* clean monoclinic HfO₂(001) surface, surface Hf atom (bonded to 4 O, and to 2 O of the adsorbate; 0.8 Å below the adsorbate-free surface's top heavy atom) beside reacted H2O2 (split into HO2 (on Hf) and H (on O)), θ = 0.95 nm⁻²: HSE06 ΔSCF on r²SCAN+rVV10 geometries (remark: its lab check passed, but had no case like this; the surface is metastable, as it has a lower form; other products may be lower; less sure for a transition metal in a compound) Hf 4f7/2 core-level shift with respect to the substrate line -0.11 eV